compound; symmetry; functional; remark; result
monoclinic PrY₃S₆; P2₁/m; r²SCAN; 4f levels left out; "pressure coefficient of the band gap dE_g/dP -35.8 meV/GPa; computed change in band gap per unit volumetric strain 2.70 eV; computed dE_g^dir/d ln V 2.70 eV; bulk modulus of elasticity 75.4 GPa"
hexagonal Nb₂Ni₃Al; P6₃/mmc; r²SCAN; -; "site-projected magnetic moment of Nb 0.55 Bohr magnetons; site-projected magnetic moment of Ni 0.40 Bohr magnetons"
CaRh2In; P4/mmm; r²SCAN; -; "average Bader volume of Ca 11.3 Å^3; average Bader volume of Rh 20.8 Å^3; average Bader volume of In 17.2 Å^3"
cubic Ba₂BiPaO₆; Fm-3m; HSE06; -; computed VBM–CBM gap 3.61 eV
monoclinic La₂RhAgIn; P2₁/m; r²SCAN; -; "La 5d electron count per atom (filled states) 2.1; normalized first moment of the occupied La 5d projected density of states about E_F -2.05 eV; La 4f electron count per atom (filled states) 0.2; normalized first moment of the occupied La 4f projected density of states about E_F -1.81 eV; Rh 4d electron count per atom (filled states) 8.3; normalized first moment of the occupied Rh 4d projected density of states about E_F -2.57 eV"
tetragonal YPd₅Ge; P4/mmm; r²SCAN; -; "Im ε_inter at ħω = 3 eV 13; Im ε_inter at ħω = 5 eV 8.4"
CaC2; R-3m; r²SCAN; -; "C 2p electron count per atom (filled states) 3.3; normalized first moment of the occupied C 2p projected density of states about the VBM -2.04 eV"
orthorhombic SrY₂Te₄; Cmcm; r²SCAN+rVV10; -; "d_NN(Y–Te) 2.99 Å; d_NN(Sr–Te) 3.25 Å"
tetragonal Ta₂WMo; P4/mmm; r²SCAN; -; "CIELAB lightness 76; CIELAB a* 4; yellowness (b*) 1; colour coordinate C* (CIELAB) 4"
Y6AgGe2S14; P1; r²SCAN; -; "average Bader volume of Ag 16.0 Å^3; average Bader volume of Y 14.6 Å^3; average Bader volume of Ge 11.7 Å^3; average Bader volume of S 25.8 Å^3"
orthorhombic ScRhSn₂; Cmcm; r²SCAN; -; bulk modulus 107 GPa
hexagonal Rb₅AgAs₂; P6₃/mmc; r²SCAN+rVV10 shifted to the HSE06 gap; -; "ordinary refractive index at 589 nm 2.68; refractive index n_c at 589 nm 3.90"
rhombohedral K₃Y₃PuSe₈; R-3m; r²SCAN+rVV10; -; "d_NN(Pu–Se) 2.84 Å; d_NN(Y–Se) 2.86 Å; d_NN(K–Se) 3.27 Å"
monoclinic C₁₃H₁₇ClN₄O₄; P2₁; r²SCAN+rVV10 shifted to the HSE06 gap; -; "photon energy hν at the 1 per micron onset of direct absorption 4.56 eV; computed energy difference ΔE (absorption onset minus band gap) 0.19 eV; photon energy hν at the 10 per micron onset of direct absorption 4.56 eV; coefficient of direct absorption for 589 nm light 0.00 per μm; photovoltaic efficiency limit of a 0.5 μm film from direct optical transitions 0.0 %"
orthorhombic Mg₃Pd; Pmmn; r²SCAN; -; PDOS(E_F) of palladium 4d orbitals per eV per atom of Pd 0.15
monoclinic Bi₁₄O₂₀(SO₄); Cm; r²SCAN shifted to the HSE06 gap + spin-orbit coupling; -; "index of refraction at 589 nm almost perpendicular to the ab-plane 2.38; 589 nm refractive index along an indicatrix axis inclined at 4° to a 2.39; RI at 589 nm (along b) 2.41"
orthorhombic La₂Mg₄NiPt; Amm2; r²SCAN; -; "La 5d electron count per atom (filled states) 2.7; normalized first moment of the occupied La 5d projected density of states about E_F -1.89 eV; La 4f electron count per atom (filled states) 0.2; normalized first moment of the occupied La 4f projected density of states about E_F -1.41 eV; Ni 3d electron count per atom (filled states) 9.0; normalized first moment of the occupied Ni 3d projected density of states about E_F -1.58 eV"
triclinic WP₄O₁₃; P-1; r²SCAN+rVV10; -; SOC-corrected cohesive energy 5.46 eV atom⁻¹
BaAl2(CO3)2(OH)4·3H2O; P-1; HSE06; -; "computed lowest direct bandgap 7.39 eV; computed band gap with SOC 7.39 eV"
monoclinic C₁₂H₉FN₂O; Cc; r²SCAN+rVV10 shifted to the HSE06 gap; -; "refractive index in the long-wavelength limit 1.78; ε_∞ 3.18; refractive index at 589 nm 1.84; long-wavelength birefringence 0.343; Δn at 589 nm 0.400; ν_d 18"
La3Cu2S6; I4/mmm; r²SCAN; -; "Im ε_inter at ħω = 0.5 eV 0.00; Im ε_inter at ħω = 0.75 eV 0.00; Im ε_inter at ħω = 1 eV 0.00; Im ε_inter at ħω = 1.25 eV 0.63; Im ε_inter at ħω = 1.5 eV 0.53; Im ε_inter at ħω = 2 eV 1.4"
cubic CaLaAgAl; F-43m; r²SCAN; -; "d_NN(Ca–Ag) 3.27 Å; d_NN(Ca–Al) 3.27 Å; d_NN(La–Ag) 3.27 Å"
tetragonal CaLa₃In₄; P4/mmm; r²SCAN; -; "principal component of the electric field gradient at the calcium site 0.04 ×10²¹ V/m²; Ca-site field-gradient asymmetry parameter 0.00; Ca NQCC (absolute value) 0.040 MHz; highest-frequency Ca NQR line 0.009 MHz"
orthorhombic Al₂Te₂Se; Imm2; r²SCAN+rVV10; -; bulk modulus 30 GPa
monoclinic Ba₆Sb₂P; P2₁/c; r²SCAN+rVV10; -; "d_NN(Ba–P) 3.04 Å; d_NN(Ba–Sb) 3.50 Å"
monoclinic RbHgAsSe₃; P2₁/m; r²SCAN+rVV10; -; computed minimum vertical band gap in the presence of SOC 1.05 eV
ScCl3·6H2O; P21/c; r²SCAN+rVV10; -; "second-order elastic constant C11 33.7 GPa; second-order elastic constant C12 16.1 GPa; second-order elastic constant C13 13.7 GPa; second-order elastic constant C22 29.2 GPa; second-order elastic constant C23 11.9 GPa; second-order elastic constant C33 26.5 GPa"
Rh3CuZn2; Cmmm; r²SCAN; -; "intraband plasma frequency 5.05 eV; v_F,rms 3.50 ×10⁵ m/s; ρλ 8.42 ×10⁻¹⁶ Ω m²; ω_p,min 4.76 eV; largest intraband plasma frequency 5.30 eV; ρλ along the most favorable axis 7.59 ×10⁻¹⁶ Ω m²"
cubic HfCoNiZn; F-43m; r²SCAN; metallic, and in good metals electrons carry most of the heat; "Pugh ratio (K/G) 2.25; longitudinal wave velocity 4.83 km s⁻¹; transverse elastic wave velocity v_t 2.55 km s⁻¹; mean sound velocity v_m 2.86 km s⁻¹; θ_D 356 K; amorphous limit of the lattice thermal conductivity 0.97 W/m-K"
Sc4GaGeC2; P-6m2; r²SCAN; -; "Im ε_inter at ħω = 3 eV 7.6; Im ε_inter at ħω = 5 eV 8.4"
tetragonal MgRh₂PtB; P4/mmm; r²SCAN; -; cell volume per atom 13.8 Å³/atom
tetragonal CsIr₂As₂; I4/mmm; r²SCAN; -; "d_NN(Ir–As) 2.44 Å; d_NN(Cs–As) 3.68 Å"